{"compound": "strained Si:B (N_B = 9×10¹⁴ cm⁻³, ε = +0.6%)", "method": "VASP (PBEsol)", "remark": "the next with an even envelope", "splitting ΔE to the next level [meV]": 24.9}
{"compound": "InP with 4×10¹³ cm⁻³ Zn at +0.6% strain", "method": "VASP (r2SCAN)", "remark": "the next with an even envelope", "splitting ΔE to the next level [meV]": 27.8}
{"compound": "GaP with 5×10¹⁶ cm⁻³ Mg at +0.6% strain", "method": "VASP (PBEsol)", "remark": "the next with an even envelope", "splitting ΔE to the next level [meV]": 31.2}
{"compound": "Si with 3×10¹³ cm⁻³ Ga at +0.52% strain", "method": "VASP (PBEsol)", "remark": "the next with an even envelope", "splitting ΔE to the next level [meV]": 30.8}
{"compound": "Cd-doped GaAs (2×10¹³ cm⁻³) under +0.315% strain", "method": "VASP (PBEsol)", "remark": "the next with an even envelope", "splitting ΔE to the next level [meV]": 10.4}
{"compound": "GaP containing 1×10¹⁶ zinc atoms/cm³ at a strain of +0.6%", "method": "VASP (r2SCAN)", "remark": "the next with an even envelope", "splitting ΔE to the next level [meV]": 34.9}
{"compound": "Sb-doped Si (3×10¹³ cm⁻³) under −0.025% strain", "method": "VASP (PBEsol)", "remark": "the next with an even envelope", "splitting ΔE to the next level [meV]": 6.54}
{"compound": "Si with doping density N_P = 8.5 × 10¹⁴ cm⁻³", "method": "effective-mass theory with HSE06 parameters and dopant level", "remark": "the next with an even envelope", "splitting ΔE to the next level [meV]": 7.24}
{"compound": "GaAs with 1.5×10¹⁴ cm⁻³ Hg at +0.6% strain", "method": "VASP (r2SCAN)", "remark": "the next with an even envelope", "splitting ΔE to the next level [meV]": 24.7}
{"compound": "Si-doped GaAs (1.8×10¹⁴ cm⁻³) under +0.3% strain", "method": "effective-mass theory with HSE06 parameters and dopant level", "remark": "the next with an even envelope", "splitting ΔE to the next level [meV]": 12.9}
{"compound": "Cd-doped InP (1×10¹³ cm⁻³) under +0.3% strain", "method": "VASP (r2SCAN)", "remark": "the next with an even envelope", "splitting ΔE to the next level [meV]": 13.7}
{"compound": "Si with 6×10¹⁴ cm⁻³ As at +0.1% strain", "method": "VASP (PBEsol)", "remark": "the next with an even envelope", "splitting ΔE to the next level [meV]": 6.18}
{"compound": "Ge-doped GaAs (1×10¹³ cm⁻³) under +0.4% strain", "method": "effective-mass theory with HSE06 parameters and dopant level", "remark": "the next with an even envelope", "splitting ΔE to the next level [meV]": 17.2}
{"compound": "GaP with 1×10¹⁵ cm⁻³ Be at +0.39% strain", "method": "VASP (r2SCAN)", "remark": "the next with an even envelope", "splitting ΔE to the next level [meV]": 22.4}
{"compound": "InP with 2×10¹⁴ cm⁻³ Be at +0.6% strain", "method": "effective-mass theory with HSE06 parameters and dopant level", "remark": "the next with an even envelope", "splitting ΔE to the next level [meV]": 25.1}
{"compound": "GaAs with 1×10¹⁷ cm⁻³ Zn at +0.165% strain", "method": "VASP (PBEsol)", "remark": "the next with an even envelope", "splitting ΔE to the next level [meV]": 5.42}